GaCd₄P₇ [#1], near configuration by HSE06 (remark: doubtful) → pair interaction energy E_int (negative values indicate attraction) -0.040 eV
MoTaS₃Se [#160], Te substituting for Se, 1 out of 4 by r2SCAN+SOC → N(E) within ~0.4 eV of EF 0.357 states/eV per atom